{"formula": "Mn2GaC", "sg": "R-3m", "xc": "DFT (r2SCAN)", "net moment [μB/atom]": 0.00}
{"formula": "Ba2BiV2O7(PO4)", "sg": "P21/c", "xc": "DFT (r2SCAN)", "net moment [μB/atom]": 0.00}
{"formula": "Bi2Se2S", "sg": "R-3m", "case": "(0001) face", "xc": "DFT (r2SCAN)", "ionization energy [eV]": 6.05}
{"formula": "Ba2PdSn", "sg": "Pmmn", "case": "(001) face", "xc": "DFT (r2SCAN)", "work function [eV]": 1.86}
{"formula": "RuNbO4", "sg": "P21/c", "case": "(11-1) face", "xc": "DFT (r2SCAN)", "adsorption energy of whole H2 in r2SCAN [eV]": -0.98}
{"formula": "Nb2Co3Al", "sg": "P63/mmc", "case": "(11-20) face", "xc": "DFT (r2SCAN)", "work function [eV]": 4.21}
{"formula": "Li3Cu4O8", "sg": "P-1", "case": "(100) surface", "xc": "DFT (r2SCAN)", "work function [eV]": 6.16}
{"formula": "Sr3Rh4", "sg": "Immm", "xc": "DFT-PBEsol", "remark": "the magnetic order is undecided", "largest atomic moment [μB]": 0.32, "magnetisation [T]": 0.00, "size of the spin polarisation at Fermi level [%]": 0.00, "lead of parallel spins over the best other order [meV per magnetic atom]": -2}